SnS2 (Pbca), on the lattice of ZrS2; r2SCAN meta-GGA; mean distance to the nearest neighbour: 2.528 Å; mean distance from the Sn site to its 7 nearest neighbours: 2.663 Å
Y2S2Se (Immm), +4.5% shear strain between [010] and [100]; r2SCAN meta-GGA; mean distance to the nearest neighbour: 2.754 Å; shortest distance from S to its first shell of neighbours: 2.725 Å; longest distance from S to its first shell of neighbours: 2.728 Å